Calculated properties

formula; system; theory; remark; result
hydroxylated (101) face of α-cristobalite SiO₂ with 4.9 OH nm⁻² present as single silanols; "band of the rock of CH3 bonded to C (mixed with the Hf-O stretch of O bonded to C and Hf; the 3rd highest in wavenumber of 3 such; one mode per cell) at the reacting site after the step O-HfCl3* + iPrOH → O-HfCl2(OiPr)* + HCl (earlier: HfCl4 binds at O-H and loses Cl as HCl), simulation cell of 1.6 nm²"; r²SCAN+rVV10; the product may have lower forms; share of the named motion in the band 44 %
the reaction SiF* → F* + Si* on Co/Si-terminated CoSi2(110); -; harmonic transition-state theory on RPBE//rev-vdW-DF2; -; "log10 of the forward rate constant in s⁻¹ (200 °C) -4.7; log10 of the forward rate constant in s⁻¹ (300 °C) -1.6; log10 of the forward rate constant in s⁻¹ (400 °C) 0.6; log10 of the backward rate constant in s⁻¹ (300 °C, per site at unit coverages) 4.1"